- NbAs (I4₁md), isolated 0.59 nm thick (001) slab, 4 atomic layers, unlike faces with the top one Nb-terminated, with 8.3 Cl atoms/nm² adsorbed in an ordered layer on the top face, 300 K, current along the less conductive in-plane <100> axis: r2SCAN (remark: not checked against measurements; for the clean film: magnetic here, unlike the bulk, perhaps spuriously) ratio to the clean film's ballistic conductance (along the same crystal direction) 0.794
- amorphous Si₃N₄ surface with 4.3 NH₂ nm⁻² and 4.3 NH nm⁻², reaction [C5H7O2]* + Mo(PhEt)2 → [C5H7O2]Mo(PhEt)* + PhEt (Mo(PhEt)2 = bis(ethylbenzene)molybdenum) at a full inhibitor layer of acetylacetone (enol) (bound by Hacac + NH2* → C5H7O2* + NH3; 3.4 per nm²), 1.16 nm² cell, gas at 10 Pa: transition-state theory on r²SCAN+rVV10 (remark: not checked against measurements; from a constrained structure, not a true saddle; its edge-sharing tetrahedra may be unusually reactive; one patch of a glass that a learned potential made; the products lie above the transition state; the slab has a lower form; with estimated vibrations) Arrhenius activation energy of the reaction from the adsorbed state (250 °C) 1.88 eV, log10 of the prefactor of the reaction from the adsorbed state in s⁻¹ (250 °C) 11.6, log10 of the rate constant of the reaction from the adsorbed state in s⁻¹ (250 °C) -6.5, log10 of the reaction probability per collision (250 °C) -17.9
- O vacancy with added H near the amorphous Al₂O₃/amorphous InGaZn₄O₇ interface, 1.0 Å into the amorphous InGaZn4O7 from interface 1: TASK (remark: one site in one model; shallow levels aren't counted; the passivant doesn't stay bonded at the defect; includes a wider rearrangement of the stack; its depth differs with its charge) stable charge with the Fermi level at the VBM of amorphous InGaZn4O7 3 e, stable charge with the Fermi level at the CBM of amorphous InGaZn4O7 1 e
- atomic Cl adsorbed on hydroxylated monoclinic HfO2(-111), with 2.3 terminal OH, 2.3 bridging OH and 2.3 H2O per nm², coverage 0.76 per nm²: ωB97M-V//r²SCAN+rVV10 (remark: not checked against measurements) adsorption energy (negative if bound) -0.94 eV, adsorption energy (against half a free Cl2 molecule) 0.31 eV
- gas-phase reaction SnCl2 + HF → SnFCl + HCl: PBE0-D3(BJ) (remark: not checked against measurements) reaction enthalpy at 298 K 26.8 kJ/mol, reaction entropy at 298 K and 1 bar 8 J/(mol K)
- Ru (P6₃/mmc), (0001) cleavage with Al replacing Ru atoms at the fracture plane, 3.95 Al per nm² or 1 per 4 primitive cells of the plane, neutral cell, cut between atomic planes 2.13 Å apart: RPBE on rescaled r²SCAN geometries (remark: not checked against measurements; may be of another magnetic state) relaxed work of separation (both faces together) 4.39 J/m²
- InGaZnO₄ (amorphous, low density, 5.53 g/cm³), O atom (bonded to 2 Ga and 1 Zn; 2.72 Å from the defect) at an O vacancy (charge 0; the missing O was bonded to 1 In, 2 Ga and 1 Zn; nearest metals Ga at 1.7 Å, Zn at 1.8 Å, In at 2.4 Å, Ga at 2.5 Å and Ga at 3.4 Å): r2SCAN (remark: such values missed their lab check; a learned potential made the glass) quadrupole coupling C_Q of ¹⁷O 5.81 MHz, field-gradient asymmetry η 0.36
- O-WCl₄*-bearing amorphous Al₂O₃ surface with 7.2 OH per nm², made by O-H* + WCl₅ → O-WCl₄* + HCl, reaction WCl4* + H2 → WHCl3* + HCl, 1.11 nm² cell: r²SCAN+rVV10 (remark: one patch of a glass that a learned potential made; the precursor's own reaction is doubtful; the slab has a lower form) Bader charge of the reacting W atom at the transition state 2.34 e, Bader charge of the reacting Cl atom at the transition state -0.58 e
- SO₂/α-cristobalite SiO₂(101), single-silanol density 4.9 nm⁻², coverage 0.61 per nm², intact: r²SCAN+rVV10 net Bader charge on the adsorbate -0.03 e, vacuum level shift on adsorption -0.26 eV
- Si(210) (Fd3̄m), 18.2 Å slab, relaxed in the 1×1 cell, cut between atomic planes 0.61 Å apart: r2SCAN (remark: may be a surface state) depth of the highest filled level below the vacuum level 5.02 eV
- wurtzite AlN (P6₃mc), carbon in an interstitial position (Cᵢ), charge +2: r2SCAN distance from C to N (the nearest N) 1.18 Å, stretching force constant between C and N (the nearest N) 103.4 eV/Å², distance from C to Al (the nearest Al) 1.90 Å, stretching force constant between C and Al (the nearest Al) 14.6 eV/Å², distance from C to Al (the 2nd to 3rd nearest Al) 2.45 Å, stretching force constant between C and Al (the 2nd to 3rd nearest Al) 2.8 eV/Å²
- CoCl2 adsorbed on Al/Co-terminated CoAl(110): rev-vdW-DF2 zero-point energy change on adsorption 0.03 eV, net Bader charge on the adsorbate -1.26 e, work function change on adsorption (one adsorbate per 0.91 nm²) 0.20 eV, highest harmonic wavenumber of the adsorbate 369 cm-1
- SiHBr₃(ads) → SiHBr₂(ads) + Br(ads) on the Mo(321) surface: rev-vdW-DF2 (remark: this method missed its lab check; it probably has a faster way to split; no saddle, as the path falls straight to the products; a reactant or product has no intact minimum; further bonds break past the saddle) energy of the proposed path's top relative to the gas-phase reactant -2.94 eV
- Al/F co-substituted rutile TiO₂ (1 Ti-site Al and 1 O-site F per 8 f.u.), lowest arrangement found, (001) film at +2% biaxial strain, space group Cm, the ideal rutile cell's axes a ≤ b, single domain at 0 K and fixed strain: r²SCAN+rVV10 with PBEsol's Born charges and ε∞ (remark: this method missed its lab check; the cell is polar, so this may be a frozen ferroelectric's response; r2SCAN+rVV10 missed a lab check of how strain shifts anatase's soft mode; undoped rutile TiO2 comes out much too soft) polarization induced by 1 MV/cm (normal to the film, in the softer sense) 13.11 μC/cm², energy density stored at 1 MV/cm (normal to the film, in the softer sense) 6.30 J/cm³
- free-standing (101) slab of tetragonal (P42/nmc) ZrO₂ with 6 cation layers, indexed on a 3.6 × 3.6 × 5.2 Å cell, bare, doped with 2 Y for Zr and 1 O vacancy per 45 Å² cell, dopants in the second cation layer: r²SCAN+rVV10 (remark: not checked against measurements) mean effective coordination number of Y 7.6, mean bond length of Y 2.324 Å, mean Bader charge of Y 2.26 e, shortest distance from Y to Y 3.63 Å, shortest distance from Y to O vacancy 4.05 Å, mean change in the bond vectors far from the dopants 0.03 Å
- wurtzite ZnO (P6₃mc), substitutional antimony impurity at the zinc site (Sb_{Zn}), in the growth that favours it most, with chemical potentials relative to the elements of 0 eV for Sb and -0.92 eV for Zn: r²SCAN with HSE06 band edges (remark: an unsure finite-size correction; not checked against measurements) formation energy with Fermi level at valence band top (charge +3) -2.98 eV
- amorphous In-Ga-Zn oxide (In:Ga:Zn = 2:3:1), In atom (bonded to 5 O; 3.67 Å from the defect) at an O vacancy (charge +2; the missing O was bonded to 1 In and 2 Ga; nearest metals In at 2.2 Å, Ga at 2.2 Å, Ga at 2.3 Å, In at 3.4 Å and Zn at 3.4 Å): HSE06 on r²SCAN geometries (remark: such values missed their lab check, which had only other elements; a learned potential made the glass) quadrupole coupling C_Q of ¹¹⁵In 173 MHz
- amorphous Al₂O₃ on an amorphous In₃GaZn₂O₈ substrate, O atom (bonded to 1 H at 0.98 Å, 1 Zn at 1.95 Å and 1 In at 2.16 Å; bonded to the added H; 4.1 Å into the amorphous In3GaZn2O8 from the interface) at an O vacancy with added 2 H (charge +2; 6.0 Å into the amorphous In3GaZn2O8 from the interface) in a stack: r²SCAN ΔSCF on HSE06 geometries (remark: atoms' shifts narrowly missed their lab check; one small model of the interface; includes a wider rearrangement of the stack; the passivant doesn't stay bonded at the defect) core-level O 1s binding-energy shift (relative to the same atom without the defect) 2.33 eV
- gas-phase reaction Sn(dmamp)2 + HF → SnF(dmamp) + Hdmamp, dmamp: 1-dimethylamino-2-methyl-2-propoxo: ωB97M(2)//PBE0-D3(BJ) (remark: not checked against measurements; the saddle lies below the separated products; the reactants first form a complex; the barrier from the reactants' complex may be much higher) activation enthalpy at 298 K (one step, from separated reactants) -26.4 kJ/mol
- gaseous Mg(dmap)2, dmap: 1-dimethylamino-2-propoxo: PBE0-D3(BJ) dipole moment 4.11 D, HOMO energy -6.13 eV, theoretical HOMO-LUMO gap 5.74 eV, zero-point energy 905.1 kJ/mol, standard entropy at 298 K 568 J/(mol K), harmonic wavenumber of the strongest infrared band 3003 cm-1
- W(CH3)F5 adsorbed on W(110): rev-vdW-DF2 (remark: some starts fell apart, so it may be short-lived) net Bader charge on the adsorbate -1.53 e, work function change on adsorption (one adsorbate per 1.14 nm²) 0.71 eV, highest harmonic wavenumber of the adsorbate 3010 cm-1
- V_O defect in amorphous In-Ga-Zn oxide, In/Ga/Zn = 5/1/6, 162-atom sample no. 4: HSE06 + transition-state theory with r²SCAN prefactors (remark: a learned potential made the glass; not checked against measurements) log10 of the defect's diffusivity in cm²/s (charge +2, at 100 °C) -18.7, log10 of the defect's diffusivity in cm²/s (charge +2, at 200 °C) -15.0, log10 of the defect's diffusivity in cm²/s (charge +2, at 300 °C) -12.6, log10 of the defect's diffusivity in cm²/s (charge +2, at 400 °C) -10.9
- a-InGaZnO (In:Ga:Zn = 4:2:3), Zn atom (bonded to 4 O; 2.30 Å from the defect) at interstitial H (charge -1; as H on metal; nearest metals In at 1.8 Å, Zn at 2.3 Å, In at 2.8 Å, Zn at 3.0 Å and Zn at 3.1 Å): HSE06 on r²SCAN geometries (remark: such values missed their lab check; a learned potential made the glass; usually not the lowest form at this charge) quadrupole coupling C_Q of ⁶⁷Zn -33.8 MHz
- a Si dangling bond (backed by three O) near the interface of SiO2 on Si0.5Ge0.5(001) strained to Si, 3.6 Å into the amorphous SiO2 from interface 2, total charge 0, reaction: Si• + H2O → Si-OH + H: r²SCAN+rVV10 (remark: one path at one site in one model; an end point may not be fully relaxed; the path dips below its start; not checked against measurements) energy of the initial state relative to the neutral dangling bond alone and H2O in the gas -0.50 eV
- reaction Ir(C2H4)2Cp(g) + 9/2 N2H4(g) → Ir(s) + 9 HCN(g) + 11 H2(g): rev-vdW-DF2 (remark: this method missed its lab check, putting depositions too far uphill) electronic reaction energy 9.57 eV, reaction free energy with each gas at 1 bar (200 °C) -2.95 eV, reaction free energy with each gas at 1 bar (300 °C) -4.96 eV, reaction free energy with each gas at 1 bar (400 °C) -6.99 eV
- aqueous cleavage of the Si-O bond of Si(OH)2-O in the ring Si(OH)2O(SiH2O) (a cluster model of strained SiO2) by HF with H3O⁺, 3 further explicit waters, etchant at 1 mol/L, its parts already together, an alternative to the lowest path found, associative path: DLPNO-CCSD(T)/CBS//B3LYP-D4 plus ωB97M-V/SMD solvation (remark: this method missed its lab check; a structure keeps a stray imaginary mode) Gibbs energy barrier at 25 °C (largest rise from the reactants or any minimum reached first) 44.1 kJ/mol
- zinc-blende BP (F-43m), Cl on P's site: DD-RSH-CAM (remark: a further charge may be stable) highest stable charge 2 e, lowest stable charge 0.00 e
- gaseous CrF4, name: chromium tetrafluoride: ωB97M-V//ωB97X-D3(BJ) Cr 3d share of the extra electron's orbital in the relaxed anion 66 %, F 2p share of the extra electron's orbital in the relaxed anion 28 %, share of the extra electron's orbital in the relaxed anion that lies outside the free atoms' occupied shells 5 %, root-mean-square radius of the extra electron's orbital in the relaxed anion 1.2 Å
- aqueous etching reaction in which HF acts with ethanoic acid to split the Si–N bond of Si(NH₂)₃-N(SiH₃)₂ (a model cluster for Si3N4), 3 further explicit waters, etchant at 1 mol/L, its parts already together, associative path: ωB97M-V/SMD//B3LYP-D4 (remark: this method missed its lab check; in ωB97M-V/SMD it lies below a neighboring minimum, so is no barrier from that side) Gibbs energy of the second transition state relative to the separated reactants (H transfer, 25 °C) -48.4 kJ/mol, Gibbs energy of the fourth transition state relative to the separated reactants (H transfer, 25 °C) -56.5 kJ/mol
- a-InGaO (In:Ga = 1:5), O atom (bonded to 3 Ga at 1.83 to 2.14 Å), defect-free, quenched sample 2: HSE06 on r²SCAN geometries (remark: such values missed their lab check; a learned potential made the glass) quadrupole coupling C_Q of ¹⁷O 5.02 MHz
- Ca₂MgPd₂ (Immm), r2SCAN structure, axes a < b < c: r²SCAN + spin-orbit coupling product ρλ of resistivity and mean free path (constant mean free path, along a) 12.8 ×10⁻¹⁶ Ω m², product ρλ of resistivity and mean free path (constant mean free path, along b) 13.8 ×10⁻¹⁶ Ω m², product ρλ of resistivity and mean free path (constant mean free path, along c) 17.4 ×10⁻¹⁶ Ω m², product ρλ of resistivity and mean free path (constant mean free path, from the conductivity's mean over directions) 14.4 ×10⁻¹⁶ Ω m²
- gas-phase silylation SiHCl3 + SiHCl3 → Si2Cl6 + H2: ωB97M-V//ωB97X-D3(BJ) (remark: not checked against measurements) activation enthalpy at 298 K (from separated reactants, singlet path) 298.0 kJ/mol